Computed values

When Co2Sn3 in P63/mmc is calculated with PET-OMat-S (machine-learned potential), the Voigt–Reuss–Hill shear modulus is 38.32 GPa, the polycrystalline Young's modulus (Hill) is 101.5 GPa, the stiffness matrix element C11 is 132.2 GPa, the stiffness matrix element C12 is 74.00 GPa, the stiffness matrix element C13 is 80.62 GPa and the stiffness matrix element C33 is 130.2 GPa. We ran r²SCAN on Ag₂HgSiS₂Te₂ in Aem2 and found that its volume is 27.7 Å^3/atom. When Pb₃SnTe₄ in Cmmm is calculated with r²SCAN, the K0 is 42 GPa. When Ti4Al3 in P6/mmm is calculated with PBEsol, the frequency of the lowest Γ-point optical mode (negative values denote imaginary frequencies) is 162.3 1/cm. When L21 TaCo₂Al (+1% (110) biaxial strain) is calculated with OFR2, the volume is 12.9 Å^3/atom. We ran HSE06 on ordered Mg₀.₂₅Hg₀.₂₅Zn₀.₅Te in Amm2 and found that its theoretical minimum vertical band gap is 1.355 eV and its harmonic mean of the directional hole effective masses is 0.211 m₀. We ran r²SCAN on Cu₂HgSnSeS₂Te in Cm and found that its crystal density is 6.136 g/cc, its average nearest-neighbor distance is 2.424 Å, its unit cell dimension a is 8.235 Å, its lattice parameter b is 8.220 Å, its c lattice constant is 7.025 Å and its interaxial angle β in the conventional cell is 125.3 °. We ran HSE06 on NbIr2 in Cmcm (remark: doubtful: it includes the strain energy of another functional's geometry) and found that its heat of formation is -0.57 eV per atom. When C₆H₁₈Si₂S in C2/c is calculated with r2SCAN+D3(BJ), the heat of formation is -0.30 eV per atom. When ordered Hg₀.₂₅Zn₀.₇₅Se in P4̄m2 is calculated with BLYP, the heat of formation is -0.68 eV per atom. When C14H16N2Se6 in P-1 (at 4 GPa) is calculated with DD-r2SCANH, the theoretical band gap is 1.52 eV. We ran rev-vdW-DF2 on TiMoReSe₆ in Cm and found that its volume is 20.6 Å^3/atom.